Simulation summary

With r²SCAN, we obtain for V2RuAu (space group I4/mmm) a highest magnetic moment on any atom of 0.68 μ_B, a saturation magnetisation μ_0M_s of 0.00 T, an abs((N_↑ − N_↓)/(N_↑ + N_↓)) at E_F of 0.00 % and a FM stabilisation energy against the most favourable competing order of -12.4 meV per magnetic atom.
Calculations on Zn6Fe10S21 (space group P1) with r²SCAN yield a highest magnetic moment on any atom of 3.46 μ_B, a saturation magnetisation μ_0M_s of 0.00 T and a FM stabilisation energy against the most favourable competing order of -465 meV per magnetic atom.
Calculations on HfRuTaO7 (space group P2/c) with r2SCAN+rVV10 yield a highest magnetic moment on any atom of 1.08 μ_B, a saturation magnetisation μ_0M_s of 0.00 T and a FM stabilisation energy against the most favourable competing order of -171 meV per magnetic atom.
With r²SCAN, we obtain for L21 Co2CrSi a highest magnetic moment on any atom of 2.05 μ_B, a saturation magnetisation μ_0M_s of 1.07 T, an abs((N_↑ − N_↓)/(N_↑ + N_↓)) at E_F of 100 % and a FM stabilisation energy against the most favourable competing order of 110 meV per magnetic atom.
With r2SCAN+U+rVV10, we obtain for NaMn3O6 (space group Cmcm) a highest magnetic moment on any atom of 3.35 μ_B, a saturation magnetisation μ_0M_s of 0.00 T and a FM stabilisation energy against the most favourable competing order of -10 meV per magnetic atom.
With r²SCAN, we obtain for LaMn2B6 (space group Immm) a highest magnetic moment on any atom of 2.24 μ_B, a saturation magnetisation μ_0M_s of 0.00 T, an abs((N_↑ − N_↓)/(N_↑ + N_↓)) at E_F of 0.00 % and a FM stabilisation energy against the most favourable competing order of -129 meV per magnetic atom.
Calculations on VCu2Zn (space group Pmma) with r²SCAN yield a highest magnetic moment on any atom of 0.56 μ_B, a saturation magnetisation μ_0M_s of 0.00 T and an abs((N_↑ − N_↓)/(N_↑ + N_↓)) at E_F of 0.00 %.
Calculations on Fe3B2 (space group P4/mbm) with r²SCAN yield a highest magnetic moment on any atom of 2.68 μ_B, a saturation magnetisation μ_0M_s of 1.90 T, an abs((N_↑ − N_↓)/(N_↑ + N_↓)) at E_F of 32 % and a FM stabilisation energy against the most favourable competing order of 126 meV per magnetic atom.
With r²SCAN, we obtain for HfV6Rh (space group P4/nmm) a highest magnetic moment on any atom of 1.03 μ_B, a saturation magnetisation μ_0M_s of 0.00 T, an abs((N_↑ − N_↓)/(N_↑ + N_↓)) at E_F of 0.00 % and a FM stabilisation energy against the most favourable competing order of -16 meV per magnetic atom.
With r2SCAN+rVV10, we obtain for YNi4PSe4 (space group P3) (remark: the magnetic order is undecided) a highest magnetic moment on any atom of 0.77 μ_B, a saturation magnetisation μ_0M_s of 0.05 T and an abs((N_↑ − N_↓)/(N_↑ + N_↓)) at E_F of 10 %.
With r²SCAN, we obtain for TiMnSi2 (space group Pbam) a highest magnetic moment on any atom of 1.83 μ_B, a saturation magnetisation μ_0M_s of 0.00 T, an abs((N_↑ − N_↓)/(N_↑ + N_↓)) at E_F of 0.00 % and a FM stabilisation energy against the most favourable competing order of -21 meV per magnetic atom.
Calculations on LiMg8Mn2ScV3O15 (space group Cm) with r2SCAN+U yield a highest magnetic moment on any atom of 4.14 μ_B and a FM stabilisation energy against the most favourable competing order of -130 meV per magnetic atom.